fluorite-type PtSn2 (Fm-3m), neutral Sn vacancy, 24-atom cell by PBE -> mean outward shift of the defect site's first shell of neighbours 0.093 Å, largest shift of a host atom 0.155 Å